Simulation summary

Calculations on rhombohedral LaNiSi<sub>2</sub> in R3m, rhombohedral with PBEsol yield an enthalpy of formation of -0.72 eV/atom.
With PET-OMAD-S (machine-learned potential), we obtain for monoclinic PdAlTe<sub>4</sub> in C2/m, monoclinic ((001) in-plane biaxial strain of -0.8%) a lowest optical phonon frequency at Γ (imaginary shown as negative) of 50.79 cm⁻¹.
With r²SCAN, we obtain for orthorhombic CsIn<sub>3</sub>Br<sub>4</sub> in Cmmm, orthorhombic (remark: without LO-TO splitting) a top zone-centre optical mode of 99 cm⁻¹.
Calculations on Ti2RhAl3 in P3m1 with r²SCAN yield a lowest optical phonon frequency at Γ (imaginary shown as negative) of 53.63 cm⁻¹.
With HSE06, we obtain for A15 tantalum an electronic DOS in a window of about ±0.2 eV centered on the Fermi energy of 0.418 states/eV per atom.
With LDA, we obtain for V2Se in P4/nmm a V/N of 15.0 Å^3/atom.
Calculations on tetragonal platinum monoboride in I4/mmm, tetragonal with r²SCAN (remark: without LO-TO splitting) yield a top zone-centre optical mode of 969 cm⁻¹.
Calculations on Al4NP2As in Pmm2 with r²SCAN yield a first-shell As bond distance (max.) of 2.394 angstrom.
With PBEsol, we obtain for trigonal CoCu<sub>2</sub>Sn<sub>2</sub> in P3m1, trigonal (at 16 gigapascals) a lowest optical phonon frequency at Γ (imaginary shown as negative) of 117.6 cm⁻¹.
With LDA, we obtain for tetragonal Rb<sub>2</sub>SF<sub>4</sub>Br<sub>2</sub> in I4/mmm, tetragonal a V/N of 22.6 Å^3/atom.
With PBEsol, we obtain for hexagonal NaLuO<sub>2</sub> in P6<sub>3</sub>/mmc, hexagonal a V/N of 13.2 Å^3/atom.
With LDA+U, we obtain for tetragonal YCuOS in P4/nmm, tetragonal an effective mass of electrons of 0.35 mₑ.